Simulation summary

Formula & Symmetry & Method & Result \\
\hline
CaF6GaIn & No. 149 & DFT (r2SCAN) & modulus of rigidity (G) 8.8 GPa; E 24.1 GPa; transverse contraction ratio 0.38; volumetric mass density 3.59 g/cm^3; bulk modulus (K) 26.6 GPa; universal anisotropic index 1.7 \\
MoNb4W5 & No. 123 & DFT (r2SCAN) & avg. Bader charge (Nb) 0.70 e; avg. Bader charge (W) -0.57 e; avg. Bader charge (Mo) 0.05 e \\
CsK2VCl6 & R3 & hybrid DFT (HSE06) & highest V on-site moment magnitude within atom-centered spheres 1.77 μ_B \\
Sr2CrTiO6 & C2/m & r²SCAN+U & density-of-states mass of conduction electrons 1.1 m0; conduction band effective density of states Nc at 300 K 2.8e+19 cm⁻³; CB1–CB2 separation within the CBM spin channel 1.26 eV; hole effective mass mp* 2.8 m0; valence band DOS mass 3.7 m0; hole effective density of states (Nv) at 300 K 1.8e+20 cm⁻³ \\